compound & symmetry & case & functional & result \\
\hline
tetragonal Hf$_2$CoNi & P4/mmm, #123 & - & DFT-r2SCAN & colour CIELAB (L*) 73; colour CIELAB (a*) 0.00; colour CIELAB (b*) 4; colour CIELAB (C*) 4 \\
orthorhombic Ba$_3$Au$_2$In$_9$ & Immm, #71 & - & DFT-r2SCAN & resistivity times mean free path along worst axis 28.4 ×10⁻¹⁶ Ω m² \\
orthorhombic Sr$_2$IrPdAl$_4$ & Amm2, #38 & Ir-193 Mossbauer data & DFT-r2SCAN & isomer shift against Ir metal (Ir) 1.07 mm/s \\
tetragonal ordered CaMgGe$_{0.5}$Si$_{0.5}$ & P4mm, #99 & - & r2SCAN shifted to the HSE06 gap & refractive index at long wavelengths 3.91; electronic permittivity 15.3; refractive index at 589 nm 5.43; birefringence at long wavelengths 0.146; birefringence at 589 nm 0.308; onset of direct absorption at 1 per μm 0.61 eV \\